Calculated properties

Compound	Space group	Case	experimental value	Theory	Remark	Result
Ni<sub>2</sub>AgAl<sub>4</sub> intermetallic	R3m	-	-	MACE-MPA-0 (machine-learned potential)	-	elastic constant C44 38.12 GPa; Poisson's ratio (Hill average) 0.347; longitudinal speed of sound in a polycrystal 5.259 km/s; transverse speed of sound in a polycrystal 2.545 km/s; elastic Debye temperature 348.9 K
magnesium mercury zinc selenide (MgHg<sub>2</sub>Zn<sub>3</sub>Se<sub>6</sub>)	Cm	-	-	PBEsol	-	volume 25.0 Å³ per atom
Ga<sub>4</sub>In<sub>2</sub>AsPSb<sub>4</sub>	Cm	-	-	r²SCAN	-	density of states within about 0.4 eV of the Fermi level 0.073 states/eV per atom
Pd3Se2	R32	-	-	HSE06	without LO-TO splitting	top optical phonon 220 cm⁻¹
barium gold bismuth phosphide (Ba<sub>4</sub>Au<sub>2</sub>BiP)	Pmmm	-	-	PBEsol	without LO-TO splitting	top optical phonon 150 cm⁻¹
Zn<sub>5</sub>Mg<sub>2</sub>Se<sub>2</sub>Te<sub>5</sub>	R3m	-	-	PET-OMat-S (machine-learned potential)	-	volume 29.0 Å³ per atom
VTi2Si2C5	P3m1	+1.5% biaxial strain in the (11-20) plane	-	PBEsol	-	volume 11.7 Å³ per atom
ordered AlP<sub>0.5</sub>As<sub>0.25</sub>Sb<sub>0.25</sub>	P3m1	-	-	HSE06	-	calculated band gap 1.02 eV
PtCo<sub>3</sub> intermetallic	Pm-3m	-	-	WC	-	density of states within about 0.2 eV of the Fermi level 1.218 states/eV per atom; mean Fermi velocity 3.294 10⁵ m/s; spin polarisation near the Fermi level -61.65 %; largest spin moment on one atom 1.759 μB
M-Nb2O5	I4/mmm	-1% uniaxial strain along [110]	-	r²SCAN	-	energy relative to the unstrained cell 1.303 meV/atom; uniaxial stress, positive in tension -2.987 GPa
Cu<sub>5</sub>In<sub>2</sub> intermetallic	Cccm	-	-	LDA	-	density of states within about 0.4 eV of the Fermi level 0.316 states/eV per atom
C15 Ir<sub>2</sub>U	-	-	-	optPBE-vdW	-	net moment 0.40 μB per atom
C<sub>10</sub>H<sub>20</sub>N<sub>6</sub>NiO<sub>8</sub>S<sub>2</sub>	P-1	at 0.5 GPa	-	LDA	-	calculated band gap 1.29 eV
calcium gold antimonide (Ca<sub>4</sub>Au<sub>3</sub>Sb)	I4/mmm	-	-	PBEsol	-	density of states within about 0.2 eV of the Fermi level 0.452 states/eV per atom; shear modulus (Hill average) 27.55 GPa; Young's modulus (Hill average) 70.72 GPa; elastic constant C11 89.36 GPa; elastic constant C12 38.46 GPa; elastic constant C13 36.94 GPa
Nb3MoAl4	Amm2	-	-	PBEsol	-	volume 16.5 Å³ per atom
ordered CsCaAs<sub>0.25</sub>P<sub>0.25</sub>Sb<sub>0.5</sub>	Aem2	at 3 GPa	-	BEEF-vdW	-	calculated smallest direct gap 1.781 eV
Cd<sub>6</sub>SSe<sub>4</sub>Te	Cm	at 4.5 GPa	-	PBEsol	-	calculated band gap 0.00 eV
zirconium molybdenum tin sulfide (ZrMo<sub>2</sub>SnS<sub>8</sub>)	P2/m	at 4 GPa	-	r2SCAN+rVV10	-	volume 18.8 Å³ per atom
C<sub>2</sub>F<sub>6</sub>Hg<sub>2</sub>O<sub>6</sub>S<sub>2</sub>	P-1	at 3 GPa	-	r2SCAN+D3(BJ)	-	lowest optical phonon at the zone centre (negative if imaginary) 38.49 cm⁻¹
uranium manganese germanide (UMn<sub>2</sub>Ge<sub>2</sub>)	I4/mmm	+3.6% biaxial strain in the (001) plane	unstrained UMn2Ge2 (ThCr2Si2 type, I4/mmm): band gap = 0 eV (a metal, no gap)	HSE06	-	calculated band gap 0.00 eV
ZnNa<sub>2</sub>SiS<sub>4</sub>	Pc	-	-	r²SCAN	-	mean distance from the Na site to its 4 nearest neighbours 2.772 Å
PbFe4As10O22	P-1	+0.5% biaxial strain in the (001) plane	-	rVV10	not the ground state; without LO-TO splitting	top optical phonon 725 cm⁻¹
2H-YCuO2	P63/mmc	+1.2% biaxial strain in the (10-10) plane	unstrained YCuO2 (phase not stated): optical gap = 3.5 eV	DD-RSH-CAM	-	calculated band gap 4.90 eV
tetragonal Cu2 Dy1 Si2	I4/mmm	-1% uniaxial strain along [001]	-	SevenNet-l3i5 (machine-learned potential)	-	energy relative to the unstrained cell 0.537 meV/atom; uniaxial stress, positive in tension -1.081 GPa